Computed values

SCAN run on WZrSe3Te (space group P3m1, trigonal) finished: density of states within about 0.2 eV of the Fermi level = 0.342 states/eV per atom
rev-vdW-DF2 run on ZnCu2SnO4 (space group P4mm), at 4.5 GPa finished: density of states within about 0.2 eV of the Fermi level = 0.321 states/eV per atom